Simulation summary

When gaseous ZrOBr⁺ (cation of: bromooxozirconium) is calculated with ωB97M-V//ωB97X-D3(BJ), the spin multiplicity of the lowest electronic state is 1.